Heusler MnCo$_{2}$Ge, ruthenium-for-manganese substitution, 1 in 8 by PBEsol+DMFT → largest screened d-shell local moment in the paramagnetic phase 3.437 μB, largest instantaneous d-shell magnetic moment 3.611 μB
antiperovskite MgCo$_{3}$C, copper-for-magnesium substitution, 25% Cu by PBEsol+DMFT → largest screened d-shell local moment in the paramagnetic phase 0.405 μB, largest instantaneous d-shell magnetic moment 1.445 μB
HfMnO$_{4}$ (space group No. 13) by PBEsol+DMFT (remark: not the ground state) → largest screened d-shell local moment in the paramagnetic phase 2.938 μB, largest instantaneous d-shell magnetic moment 3.134 μB
TaV$_{2}$SnS$_{8}$ (space group No. 10), aluminum-for-vanadium substitution (site 2 of 2), 1 in 4 by PBEsol+DMFT → largest screened d-shell local moment in the paramagnetic phase 1.864 μB, largest instantaneous d-shell magnetic moment 2.328 μB
Heusler-type Mn$_{3}$Si, chromium-for-silicon substitution, 1 in 8 by PBEsol+DMFT → largest screened d-shell local moment in the paramagnetic phase 3.111 μB, largest instantaneous d-shell magnetic moment 3.378 μB
half-Heusler TiPtGe (space group No. 216), lutetium-for-platinum substitution, 25% Lu by PBEsol+DMFT → largest screened d-shell local moment in the paramagnetic phase 0.235 μB, largest instantaneous d-shell magnetic moment 1.565 μB
CrAg$_{3}$S$_{4}$ (space group No. 121), neutral sulfur vacancy, 32-atom cell by PBEsol+DMFT → largest screened d-shell local moment in the paramagnetic phase 1.509 μB, largest instantaneous d-shell magnetic moment 2.404 μB
Zr$_{2}$FeAl$_{3}$ (space group No. 166), hafnium-for-zirconium substitution, 1 in 8 by PBEsol+DMFT → largest screened d-shell local moment in the paramagnetic phase 1.357 μB, largest instantaneous d-shell magnetic moment 2.135 μB
NaFeO$_{2}$ (space group No. 7), fluorine-for-oxygen substitution (site 2 of 2), 1 in 16 by PBEsol+DMFT → largest screened d-shell local moment in the paramagnetic phase 4.700 μB, largest instantaneous d-shell magnetic moment 4.728 μB
CrIrGa$_{2}$ (space group No. 225), rhodium-for-iridium substitution, 1 in 8 by PBEsol+DMFT → largest screened d-shell local moment in the paramagnetic phase 3.112 μB, largest instantaneous d-shell magnetic moment 3.420 μB
Ti$_{3}$S$_{5}$Te (space group No. 157) by PBEsol+DMFT → largest screened d-shell local moment in the paramagnetic phase 0.000 μB, largest instantaneous d-shell magnetic moment 1.465 μB, quasiparticle mass renormalization 1.078
La2Ni3AlGe4 (space group P-4m2), Ga substituting for Ge (site 1 of 3), 25% Ga by PBEsol+DMFT → largest screened d-shell local moment in the paramagnetic phase 0.053 μB, largest instantaneous d-shell magnetic moment 0.998 μB